Simulation summary

HSE06 ΔSCF on r2SCAN+rVV10 geometries run on gaseous trimethylarsine (AsMe3), As atom (bonded to 3 C), free molecule (remark: its lab check passed, but lacked some of these elements) finished: ΔE_B(As 3d5/2) relative to As bound to 3 H in AsH₃(g) = -1.20 eV
HSE06 ΔSCF on r2SCAN+rVV10 geometries run on bare GaAs (110) substrate, surface As atom (bonded to 3 Ga, and to Si of the adsorbate; 0.4 Å below the adsorbate-free surface's top heavy atom) beside reacted SiCl4 (split into Cl3Si (on As) and Cl (on Ga)), adsorbate coverage of 0.74 per nm² (remark: its lab check passed, but had no case like this; other products may be lower) finished: As 3d5/2 CLS relative to the substrate component = 0.67 eV